Task: estimate the PET-MAD-S 1.6 (machine-learned potential) result for GaAlNP [Pmm2].
Answer: arithmetic mean of the Voigt and Reuss shear moduli 70.98 GPa, VRH Young's modulus 178.7 GPa, Poisson's ratio (Voigt–Reuss–Hill average) 0.259, Vickers hardness (empirical model) 10.72 GPa, polycrystalline longitudinal elastic wave velocity v<sub>l</sub> 7.483 km s⁻¹ and isotropic aggregate V<sub>S</sub> 4.267 km s⁻¹

Task: estimate the PET-OMat-S (machine-learned potential) result for ordered ZnSn<sub>0.5</sub>Ge<sub>0.5</sub>O<sub>3</sub> [R3, No. 146] (+1.2% (0001) biaxial strain).
Answer: elastic strain energy 3.623 meV per atom and average in-plane stress (σ<sub>xx</sub> + σ<sub>yy</sub>)/2 (tensile > 0) 4.299 GPa

Task: estimate the mBJ result for Sn2CSiO8 [C2] (+1% biaxial strain in the (100) plane).
Answer: electron effective mass m* 0.82 m_e

Q: What does PBE+D3(BJ) give for ZnGeN<sub>2</sub> (zinc germanium nitride) [P-6m2, No. 187] (at 6 GPa)?
A: The volume change is -6.759 %.

Task: estimate the DFT (PBE) result for moissanite-6H (silicon carbide) (remark: doubtful: it includes the strain energy of another functional's geometry).
Answer: E<sub>form</sub> -0.27 eV/atom
Measurements on it find a formation enthalpy of -65.2 kJ/mol (6H, 298 K).

Q: What does DFT (PBEsol) give for the iridium platinum nickel silicide Ir<sub>2</sub>PtNiSi<sub>4</sub> [Amm2, No. 38] (-2.4% (010) biaxial strain)?
A: The maximum first-shell Ir–neighbour separation r<sub>max</sub> is 2.544 Å and the strain perpendicular to the (010) plane is 4.710 %.

Q: What does HSE06@PBE give for the indium gallium aluminum nitride InGaAlN<sub>3</sub> [Cm, No. 8] (ordered Cm structure with 57% unlike-atom pairs)?
A: The theoretical energy gap is 2.41 eV.

Task: estimate the GW (G₀W₀@PBE) result for ordered PbZr<sub>0.5</sub>Ti<sub>0.5</sub>O<sub>3</sub> [P4mm, No. 99].
Answer: theoretical smallest valence-to-conduction band gap at the same k-point 3.559 eV